Computed values

- BeHg3S2Te2 [R3m]: SG4 E_f -0.17 eV atom⁻¹
- C2N2O3 [Pnma]: rVV10 E_f 0.38 eV atom⁻¹
- Sr2Fe2OSe2F2 [I4/mmm], spins ferromagnetic: BEEF-vdW (remark: doubtful: it includes the strain energy of another functional's geometry) E_f -2.05 eV atom⁻¹
- ordered NbW0.5Mo0.5Se4 [Pmm2]: DFT (LDA) (remark: doubtful: it includes the strain energy of another functional's geometry) E_f -0.76 eV atom⁻¹
- ordered Rb0.8Cs0.2H [R-3m]: DFT (LDA) (remark: doubtful: it includes the strain energy of another functional's geometry) E_f -0.39 eV atom⁻¹
- SiO2 [I41/amd], started as I41/amd: DFT-PBEsol E_f -2.83 eV atom⁻¹ [experimental value: SiO2 (amorphous, glass): formation enthalpy = -903.49 kJ/mol, or -3.1213 eV/atom]
- ScPd2 [Fd-3m]: PET-OMat-S (machine-learned potential) E_f -0.69 eV atom⁻¹
- C18H8N4S2 [C2/m]: r²SCAN+D3(BJ) E_f 0.08 eV atom⁻¹
- hafnium gallium germanide Hf5Ga2Ge3 [R-3m]: DFT-r2SCAN E_f -0.48 eV atom⁻¹
- MgZnGe [P63/mmc]: PET-OMat-S (machine-learned potential) E_f -0.07 eV atom⁻¹
- Ba-Cu compound Ba3Cu [Cmmm]: r²SCAN+rVV10 E_f 0.12 eV atom⁻¹
- Ni2MoGe2Si4 [C222]: DFT-PBEsol E_f -0.05 eV atom⁻¹
- Bi2VAsO8 [I-4]: DFT-PBEsol E_f -1.72 eV atom⁻¹
- ordered Y2Te0.75Se0.25 [Amm2]: MACE-MPA-0 (machine-learned potential) E_f -0.87 eV atom⁻¹
- niobium carbide NbC [Immm]: MS0 (remark: doubtful: it includes the strain energy of another functional's geometry) E_f -0.50 eV atom⁻¹ [experimental value: NbC (Fm-3m): formation enthalpy = -33.2 kcal/mol (298 K)]
- ZnCu7 [Fm-3m]: SevenNet-0 (machine-learned potential) E_f -0.02 eV atom⁻¹
- Mg-In-Al-Sn compound MgIn2AlSn2 [Ibam]: DFT-PBEsol E_f -0.01 eV atom⁻¹
- Ta-V-Ni-Mg compound TaV2Ni6Mg3 [Cmmm]: AM05 (remark: doubtful: it includes the strain energy of another functional's geometry) E_f -0.13 eV atom⁻¹
- ordered In0.75Ga0.25Se0.75S0.25 [R3m]: SevenNet-l3i5+D3(BJ) (machine-learned potential) E_f -0.52 eV atom⁻¹
- Zr-Pt compound Zr2Pt3 [Cmcm]: DFT-r2SCAN E_f -1.16 eV atom⁻¹
- barium scandium oxide Ba2Sc2O5 [P4/mmm]: DFT-HSE06 E_f -3.28 eV atom⁻¹
- Cu2CdGeTe4 [Ama2]: SevenNet-l3i5 (machine-learned potential) E_f -0.18 eV atom⁻¹
- Ti3GeO [Pm-3m]: MS-B86bl (remark: doubtful) E_f -1.19 eV atom⁻¹
- BaMgAu [P-62m]: DFT-HSE06 (remark: doubtful: it includes the strain energy of another functional's geometry) E_f -0.52 eV atom⁻¹
- Mg3Cd3Se4Te2 [P3m1]: DFT-r2SCAN E_f -0.99 eV atom⁻¹
- Cs2MgCoAg2S4 [C222]: DFT-r2SCAN E_f -0.97 eV atom⁻¹
- Li9NO3 [Pm-3m]: MACE-MPA-0+D3(BJ) (machine-learned potential) E_f -1.44 eV atom⁻¹
- Cs2CdSnTeSe3 [P21]: DFT-PBEsol E_f -0.78 eV atom⁻¹
- ZrTiAg8 [C2/m]: PET-MAD-S 1.6 (machine-learned potential) E_f 0.01 eV atom⁻¹
- Au-Ni-In compound AuNi4In [P-6m2]: DFT (LDA) (remark: doubtful: it includes the strain energy of another functional's geometry) E_f 0.09 eV atom⁻¹
- SbSeBr [P3m1]: vdW-DF3-opt2 E_f -0.55 eV atom⁻¹
- CaSeF [C2/m]: DFT-HSE06 E_f -2.57 eV atom⁻¹